| Formula | Case | Theory | Remark | Result |
|---|---|---|---|---|
| N(CH3)2 adsorbed on the Si-terminated Mo3Si(110) surface pre-covered by 8.9 C nm⁻² | 1.35 nm² cell | rev-vdW-DF2 | the surface itself rearranges; may include a further rebuilding of the surface | shortest bond from adsorbate N to surface Si 1.72 Å; longest C-H bond length within the adsorbate 1.11 Å; longest C-N bond length within the adsorbate 1.46 Å |
| amorphous indium zinc oxide with an atomic In:Zn ratio of 5:1 | H atom (neighbours In at 1.87 Å (which has 5 O), In at 1.88 Å (3 O); nearest O at 2.59 and 2.63 Å) at an O vacancy holding two H (charge 0; as two H on metals; the missing O was bonded to 3 In; nearest metals In at 1.8 Å, In at 2.2 Å, In at 2.3 Å, In at 3.1 Å and In at 3.3 Å) | DFT (r2SCAN) | such values missed their lab check, which had only other elements; a learned potential made the glass; includes a lasting rearrangement of the glass | quadrupole coupling C_Q of ²H 0.068 MHz; field-gradient asymmetry η 0.20 |